First-principles data

compound & symmetry & system & theory & remark & result \\
\hline
CuAu-I ordered InGaAs2 & P-4m2, No. 115 & Ce(In) center & r2SCAN+rVV10 with HSE06 band edges & - & number of singly occupied orbitals in the +1 charge state 0.00; number of singly occupied orbitals in the 0 charge state 1 \\
chalcopyrite AgInS2 & I-42d & Tm on Ag's site, in the growth that favours it most & r2SCAN with HSE06 band edges & further charges may be stable & defect formation energy at mid-gap 1.22 eV \\
YbAu4 & I4/m, No. 87 & (110) slab, top layer Au, then Au and Yb & r²SCAN & - & local magnetic moment of the topmost Yb atoms 0.35 μB \\
Mg(OH)2 & P-3m1, No. 164 & - & r2SCAN+rVV10 & - & E_exf per unit area 35.2 meV/Å²; energy per atom required to isolate a layer from the bulk 60 meV per atom; monolayer IP 4.80 eV; χ (monolayer) 0.74 eV; layer height h from lowest to highest nucleus 3.97 Å \\
novgorodovaite (Ca2(C2O4)Cl2·2H2O) & - & V(Cl) center, equilibrated with the crystal's decomposition phases & r2SCAN with HSE06 band edges & further charges may be stable & defect formation energy at mid-gap 1.35 eV \\
TlAlGeS3 & P21/m & Al vacancy & r2SCAN with HSE06 band edges & further charges may be stable & (0/-) defect level above the top of the valence band 0.01 eV; (0/-) defect level below the bottom of the conduction band 1.10 eV; (-/3-) defect level above the top of the valence band 0.14 eV; (-/3-) defect level below the bottom of the conduction band 0.97 eV \\
SrW0.75Cr0.25O4 & I41/a, No. 88 & random mixed crystal & r²SCAN & - & avg. NN spacing (W–O) 1.78 Å; avg. NN spacing (Cr–O) 1.65 Å \\
PbB4O7 & Pmn21, No. 31 & F(O) center, 2a position with (x, y, z) = (0, 0.76, 0.39) & HSE & further charges may be stable & (+/-) defect level above the top of the valence band 4.90 eV; (+/-) defect level below the bottom of the conduction band 0.72 eV \\